{"formula": "P21/c HfO₂ with 12.5% of the cations replaced by Lu and 12.5% by Ta", "case": "zero external stress, random alloy modelled by one Hf₂₄Lu₄Ta₄O₆₄ SQS", "xc": "HSE06 on r2SCAN+rVV10 geometries", "remark": "not checked against measurements", "energy relative to the polar orthorhombic Pca2_1 phase [meV per formula unit]": -54.9}
{"formula": "amorphous In-Ga oxide (In:Ga = 2:1)", "case": "In atom (bonded to 6 O; 3.63 Å from the defect) at interstitial H (charge -1; as H on metal; nearest metals In at 1.9 Å, In at 1.9 Å, In at 2.8 Å, In at 3.0 Å and In at 3.3 Å)", "xc": "HSE06 on r2SCAN geometries", "remark": "such values missed their lab check, which had only other elements; a learned potential made the glass; usually not the lowest form at this charge; includes a lasting rearrangement of the glass", "indium-115 quadrupolar coupling C_Q [MHz]": -172}
{"formula": "wurtzite AlN with Mg on 8.33% of the cation sites and Ti on 8.33% of the cation sites", "case": "(0001) film at +1% biaxial strain, one quasi-random Al40Mg4Ti4N48 cell", "xc": "r2SCAN+rVV10", "average Z*_Born(Al) for directions perpendicular to c [e]": 2.58, "mean Born dynamical charge of Al along [0001] or [001] (c axis) [e]": 2.75, "average Z*_Born(Mg) for directions perpendicular to c [e]": 1.82, "mean Born dynamical charge of Mg along [0001] or [001] (c axis) [e]": 2.13, "average Z*_Born(Ti) for directions perpendicular to c [e]": 3.40, "mean Born dynamical charge of Ti along [0001] or [001] (c axis) [e]": 3.90}
{"formula": "O vacancy with 2 Al in place of Hf and Zr beside it near the interface of orthorhombic Hf0.5Zr0.5O2(100) on amorphous SiO2", "case": "in orthorhombic Hf₀.₅Zr₀.₅O₂, 0.3 Å from interface 1", "xc": "DFT-HSE06", "remark": "one site in one model", "total spin magnetic moment (q = +1) [μ_B]": 1, "max. Hirshfeld spin per atom (O, q = +1) [μ_B]": 0.56}
{"formula": "amorphous SiO2 with 4.1 OH per nm²", "case": "band of the Si-O stretch of OH bonded to Si (mixed with the motion of the slab's own bonds; the lower in wavenumber of 2 such; 2 modes per cell) at the reacting site after the step O-H* + O-HfCl3* → (O)2HfCl2* + HCl (earlier: HfCl4 binds at O-H and loses Cl as HCl), 1.5 nm² cell", "xc": "rev-vdW-DF2", "remark": "such values missed their lab check in r2SCAN+rVV10; one small patch, and a learned potential made the glass; the product may have lower forms", "intensity-weighted mean harmonic frequency [cm^-1]": 931}
{"formula": "reaction Ta((CH3)3CN)(N(CH3)2)(NH2)* → Ta((CH3)3CN)(N(CH3)2)* + NH2* on N-terminated ε-TaN(10-11)", "xc": "RPBE//rev-vdW-DF2", "remark": "this method puts whole depositions too far uphill", "reaction energy at infinite separation of the adsorbed species [eV]": -0.14}
{"formula": "O substitutional at the S site of freestanding single-layer 1T-SnS₂", "xc": "r2SCAN+rVV10 + SOC", "remark": "such values missed their lab check", "transition level (2+/0) above E_v [eV]": -0.44, "transition level (2+/0) below E_c [eV]": 2.40, "(+2/0) transition level referenced to vacuum [eV]": -7.55}
{"formula": "gas-phase dissociative ionization e⁻ + BiPh3 → BiPh2 + Ph⁺ + 2 e⁻", "xc": "r2SCAN-D4//ωB97X-D3(BJ)", "remark": "not checked against measurements", "thermodynamic energy threshold E_thr at 0 K [eV]": 10.65}
{"formula": "InGaZnO₄ in a low-density amorphous state at 4.75 g/cm³", "case": "In atom (neighbours O at 2.09, 2.10, 2.11, 2.12 and 2.15 Å; nearest metal Zn at 2.97 Å; 4.78 Å from the defect) at an O vacancy (charge +1; the missing O was bonded to 1 In and 2 Zn; nearest metals In at 1.9 Å, Zn at 2.4 Å, Zn at 2.7 Å, Ga at 3.2 Å and Ga at 3.4 Å)", "xc": "DFT-r2SCAN", "remark": "not checked against measurements; a learned potential made the glass; this method's Ga and In couplings were 30 to 70% too small in two measured radicals; the isotropic part lacks core polarization; this form is never the stable one in HSE06", "isotropic hyperfine parameter a for In-115 [MHz]": 171, "smallest-magnitude eigenvalue of the In-115 hyperfine matrix [MHz]": 170, "principal value of A(¹¹⁵In) with the second-largest magnitude [MHz]": 171, "¹¹⁵In A-tensor principal value (largest by absolute value) [MHz]": 173}
{"formula": "amorphous Al₂O₃ with 7.2 OH/nm²", "case": "reaction [C4H10Si]H* + MoCl5 → [C4H10Si]MoCl4* + HCl at a full inhibitor layer of butylsilane (bound by SiH3(nBu) + H* → SiC4H11* + H2; 2.7 per nm²), less one molecule per cell,, 1.11 nm² slab cell, gas phase at 10 Pa", "xc": "transition-state theory on optB88-vdW//r2SCAN+rVV10", "remark": "not checked against measurements; one patch of a glass that a learned potential made; the slab has a lower form; with estimated vibrations", "log10 of net reaction events per site per second at 250 °C, disregarding competing reactions": 0.6, "log10 of net reaction events per site per second at 400 °C, disregarding competing reactions": 0.4, "log10 of net reaction events per site per second at 550 °C, disregarding competing reactions": 0.3}
{"formula": "elementary step CHCHC(C)O* + * → CCHC(C)O* + H* on Ru(101̄5)", "xc": "harmonic transition-state theory on rev-vdW-DF2", "remark": "this method missed its lab check on barriers", "log10(k_f/s⁻¹) at 200 °C": 10.9, "log10(k_f/s⁻¹) at 300 °C": 11.4, "log10(k_f/s⁻¹) at 400 °C": 11.7, "log10 of the site-normalized backward rate constant in s⁻¹ at unit coverages, 300 °C": 7.1}
{"formula": "bare NiAl (110) substrate", "case": "Cl atom (in Cl5Si2; bonded to Si; one of 5 alike) of reacted Si2Cl6 (split into Cl5Si2 (on Ni) and Cl (on Al and Ni)), at a coverage of 1.08/nm²", "xc": "r2SCAN ΔSCF on r2SCAN+rVV10 geometries", "remark": "not checked against measurements; other products may be lower", "Cl 2p3/2 core-level shift (CLS) from Cl bound to Si in gas-phase Si₂Cl₆ after conversion to the vacuum scale by adding the adsorbate-free surface's work function [eV]": -1.86, "Cl 2p3/2 binding-energy shift excluding final-state relaxation, relative to Cl bound to Si in gaseous Si₂Cl₆ and aligned to the vacuum level by adding the adsorbate-free work function [eV]": -0.21, "Cl 2p3/2 core-level shift minus its initial-state part, both relative to Cl bonded to Si in gas-phase Si₂Cl₆ and with the adsorbate-free surface work function added [eV]": -1.65}
{"formula": "amorphous indium gallium zinc oxide with an atomic ratio of In:Ga:Zn = 3:2:1", "case": "O atom (neighbours In at 2.05 Å (which has 5 O), In at 2.11 Å (4 O), In at 2.16 Å (5 O), Zn at 2.42 Å (4 O); 2.49 Å from the defect) at an O vacancy holding one H (charge 0; as H on metal; the missing O was bonded to 1 In, 1 Ga and 1 Zn; nearest metals Zn at 1.9 Å, Ga at 1.9 Å, In at 2.2 Å, Ga at 3.3 Å and Ga at 3.8 Å)", "xc": "LAK on r2SCAN geometries", "remark": "a learned potential made the glass; this form is never the stable one in HSE06", "integrated s spin density within the atom's PAW sphere [electrons]": 0.007, "p-orbital spin population in the atom's PAW sphere [electrons]": 0.073}
{"formula": "CH₃N(CH)NH₂* fragmentation step giving CH₃NCH* + NH₂* on an Rh(111) slab", "xc": "rev-vdW-DF2", "remark": "this method missed its lab check", "forward activation barrier from the adsorbed reactant [eV]": 0.24}
{"formula": "process Ti(NH₃)Br(a) → Ti(HBr)(NH₂)(a) at the N/Ti-terminated TiN(100) surface", "xc": "r2SCAN+rVV10//rev-vdW-DF2", "remark": "this method puts whole depositions too far uphill", "reaction energy at infinite separation of the adsorbed species [eV]": 1.54}
{"formula": "SiO2 on Si(001) (model 2)", "case": "O atom (bonded to 2 Si at 1.62 to 1.64 Å with an angle of 145°; 4.3 Å from the defect's centre; 0.9 Å into the amorphous SiO2 from the interface) at an O vacancy (charge 0; 0.9 Å into the Si from the interface) in a stack", "xc": "r2SCAN ΔSCF on HSE06 geometries", "remark": "atoms' shifts narrowly missed their lab check; one small model of the interface", "O 1s core-level shift relative to the same atom in the defect-free structure [eV]": 0.03}